LaPd2Al3 (P6/mmm) by r2SCAN+rVV10 → density 6.50 g/cc, ΔE vs. competing phases -50 meV atom⁻¹, cohesive energy of the solid 4.93 eV per atom, electronic density of states at the Fermi level N(EF) 0.42 per eV per atom
Cs8 F48 Sb1 Ta7 (R-3) by r²SCAN → density 4.81 g/cc, ΔE vs. competing phases 0 meV atom⁻¹, cohesive energy of the solid 5.10 eV per atom
Ba2PdH4 (I4/mmm) by r²SCAN → density 5.12 g/cc, ΔE vs. competing phases 12 meV atom⁻¹, cohesive energy of the solid 3.12 eV per atom
Na1 Se3 Zr2 (P-6m2) by GGA-PBEsol → density 5.84 g/cc, electronic density of states at the Fermi level N(EF) 0.71 per eV per atom
Ba1 H2 Tl2 (P-3m1) by r²SCAN → density 8.06 g/cc, ΔE vs. competing phases 82 meV atom⁻¹, cohesive energy of the solid 2.48 eV per atom, electronic density of states at the Fermi level N(EF) 0.05 per eV per atom
tin monosulfide (Ama2) by rev-vdW-DF2 → density 5.15 g/cc, ΔE vs. competing phases 14 meV atom⁻¹; vs measured: SnS (orthorhombic, Pnma): density = 5.08 g/cm³
epsilon-dititanium nitride (P4_2/mnm) by r²SCAN → density 4.95 g/cc, ΔE vs. competing phases -52 meV atom⁻¹, cohesive energy of the solid 6.18 eV per atom, electronic density of states at the Fermi level N(EF) 0.45 per eV per atom; vs measured: density = 4.91 g/cm³ (X-ray density)
wolframite-type zinc molybdate by LDA → density 5.97 g/cc; vs measured: ZnMoO4 (P-1): density = 4.34 g/cm³
lutetium monotelluride (P6_3/mmc) by r2SCAN+rVV10 → density 9.26 g/cc, ΔE vs. competing phases 9 meV atom⁻¹, cohesive energy of the solid 4.86 eV per atom, electronic density of states at the Fermi level N(EF) 0.63 per eV per atom
Ca3 Hg4 Po1 (P-3m1) by r²SCAN → density 8.22 g/cc, ΔE vs. competing phases 49 meV atom⁻¹, cohesive energy of the solid 2.04 eV per atom, electronic density of states at the Fermi level N(EF) 0.30 per eV per atom
Bi2 Cu1 La1 (P4/nmm) by r²SCAN → density 9.59 g/cc, ΔE vs. competing phases 22 meV atom⁻¹, cohesive energy of the solid 3.73 eV per atom, electronic density of states at the Fermi level N(EF) 0.34 per eV per atom
Hg1 Na1 (Pm-3m) by r²SCAN → density 7.47 g/cc, ΔE vs. competing phases 14 meV atom⁻¹, cohesive energy of the solid 1.02 eV per atom, electronic density of states at the Fermi level N(EF) 0.42 per eV per atom
Li3Lu3Si2C (P-62m) by r²SCAN → density 6.73 g/cc, ΔE vs. competing phases 105 meV atom⁻¹, cohesive energy of the solid 4.28 eV per atom, electronic density of states at the Fermi level N(EF) 0.09 per eV per atom
tin disulfide (Fd-3m) by r2SCAN+rVV10 → density 4.36 g/cc, ΔE vs. competing phases -84 meV atom⁻¹, cohesive energy of the solid 3.73 eV per atom; vs measured: SnS2 (P-3m1): cohesive energy = 3.49 eV per atom (heats of formation); SnS2 (hexagonal, P-3m1): density = 4.5 g/cm³
Be1 Hf1 Si1 (P6_3/mmc) by r²SCAN → density 8.52 g/cc, cohesive energy of the solid 5.63 eV per atom, electronic density of states at the Fermi level N(EF) 0.119 per eV per atom
Au1 Cs2 I6 Lu1 (Fm-3m) by r2SCAN+rVV10 → density 5.58 g/cc, ΔE vs. competing phases 105 meV atom⁻¹, cohesive energy of the solid 3.15 eV per atom